Calculated properties

optPBE-vdW predicts that Ca4SnPbTe6 [C2/m] has a V/N of 34 A^3/atom.